First-principles data

the transition state for the gas-phase protolysis reaction MoO2I2 + H2O2 → MoO2(OOH)I + HI (singlet path) was studied in ωB97X-D3(BJ), where its length of the breaking Mo–I bond equals 3.30 angstrom, its Mo-I Mayer bond order (breaking bond) equals 0.34, its length of the breaking H–O bond equals 1.29 angstrom, its H-O Mayer bond order (breaking bond) equals 0.35, its interatomic distance R(Mo-O) of the incipient bond equals 2.06 angstrom and its Mayer bond order between the bond-forming Mo and O atoms equals 0.80.